Calculated properties

| Formula | Case | Method | Remark | Apparent activation energy relative to the gas-phase reactant [eV] |
|---|---|---|---|---|
| the reaction Ru(cymene)(tmm)* → Ru(tmm)* + cymene* on Ru(0001) precovered with 7.5 O per nm² | 1.59 nm² cell, cymene: p-cymene, tmm: trimethylenemethane | RPBE//rev-vdW-DF2 | the path may rise further; any barrier to entering the layer is left out; only an estimate, as no saddle converged | 2.47 |
| reaction Rh(acac)3* → Rh(acac)2* + acac* on Rh(111) predosed with 3.8 CO per nm² | 1.57 nm² cell, acac: acetylacetonate | r2SCAN+rVV10//rev-vdW-DF2 | the same calculation in rev-vdW-DF2 missed its lab check on clean surfaces' barriers; the energy of spin polarization is rev-vdW-DF2's; any barrier to entering the layer is left out; DFT didn't follow the whole path; the slab's lower magnetic state isn't used | -2.54 |
| the reaction Mo((CH3)3CN)2(N(CH3)2)2* → Mo((CH3)3CN)(N(CH3)2)2* + (CH3)3CN* on Mo(321) precovered with 9.0 NH per nm² | 1.67 nm² cell | optB88-vdW//rev-vdW-DF2 | the same calculation in rev-vdW-DF2 missed its lab check on clean surfaces' barriers; the barrier may be far too high, as the path may not begin at the reactant's lowest pose; the layer rearranges into a higher form than its reference, and a lower one may exist; the search may have missed a lower arrangement of the layer; DFT didn't follow the whole path | 0.18 |